1. BaMo(BO3)2 (P-1): r2SCAN+U incompressibility 103 GPa
2. cubic Fe4MgSc (F-43m, #216): r²SCAN incompressibility 105 GPa
3. monoclinic lead(II) orthovanadate (Pb3V2O8) (P2_1/c, #14): r²SCAN incompressibility 49 GPa
4. monoclinic Pd3RhZr4 (Pm, #6): r²SCAN incompressibility 147 GPa
5. orthorhombic HfN4Zr2 (Cmcm, #63): r²SCAN incompressibility 238 GPa
6. tetragonal Fe5V2 (I4/mmm, #139): r²SCAN incompressibility 156 GPa
7. rhombohedral GaY4Zn3 (R-3m, #166): r²SCAN incompressibility 67 GPa
8. rhombohedral DyLiS2 (R-3m, #166): r²SCAN incompressibility 52 GPa